r²SCAN predicts that ordered Hf0.75Ti0.25 (P6_3/mmc) has a quadrupole coupling size (Ti) of 11.0 MHz and a highest NQR line (Ti) of 2.36 MHz.
r²SCAN predicts that Ti2GeN (P6_3/mmc) has a quadrupole coupling size (Ge) of 92.1 MHz, a highest NQR line (Ge) of 15.3 MHz, a field gradient Vzz (N) of 0.14 ×10²¹ V/m², a field gradient's asymmetry (N) of 0.00, a quadrupole coupling size (N) of 0.068 MHz and a highest NQR line (N) of 0.051 MHz.
r²SCAN gives RbBaBiO4 (I4mm) a quadrupole coupling size (Ba) of 27.3 MHz, a highest NQR line (Ba) of 13.6 MHz, a field gradient Vzz (Bi) of -45.9 ×10²¹ V/m², a field gradient's asymmetry (Bi) of 0.00, a quadrupole coupling size (Bi) of 468 MHz and a highest NQR line (Bi) of 78.0 MHz.
r²SCAN gives LaCo4Ge4 (I4/m) a quadrupole coupling size (Co) of 55.8 MHz, a highest NQR line (Co) of 12.0 MHz, a field gradient Vzz (Ge) of -8.58 ×10²¹ V/m², a field gradient's asymmetry (Ge) of 0.75, a quadrupole coupling size (Ge) of 40.7 MHz and a highest NQR line (Ge) of 6.46 MHz.
r²SCAN gives ZnCoLa3 (C2/m) a quadrupole coupling size (Zn) of 6.64 MHz and a highest NQR line (Zn) of 1.96 MHz.
r²SCAN gives GaNi2As (P2_1/c) a quadrupole coupling size (As) of 56.1 MHz and a highest NQR line (As) of 28.8 MHz.
r²SCAN predicts that Cu2ScLa (P4/mmm) has a quadrupole coupling size (Sc) of 13.4 MHz, a highest NQR line (Sc) of 2.88 MHz, a field gradient Vzz (Cu) of -2.56 ×10²¹ V/m², a field gradient's asymmetry (Cu) of 0.00, a quadrupole coupling size (Cu) of 13.6 MHz and a highest NQR line (Cu) of 6.80 MHz.
r²SCAN gives ordered Sr0.5Ca0.5CuZn (P-3m1) a quadrupole coupling size (Ca) of 0.823 MHz, a highest NQR line (Ca) of 0.176 MHz, a field gradient Vzz (Cu) of 3.23 ×10²¹ V/m², a field gradient's asymmetry (Cu) of 0.00, a quadrupole coupling size (Cu) of 17.2 MHz and a highest NQR line (Cu) of 8.59 MHz.